When N absorbed interstitially just under the (110) surface of Mo (adsorbate density 5.3 N nm⁻² (3/cell), lowest-energy subsurface position of the weakest-bound atom for depths down to 2.15 Å, remaining adsorbates on the surface) is calculated with BEEF-vdW on rescaled rev-vdW-DF2 geometries (remark: the same calculation in rev-vdW-DF2 missed its lab check on pure metals), the energy referenced to nitrogen adsorbed on the surface is 1.50 eV.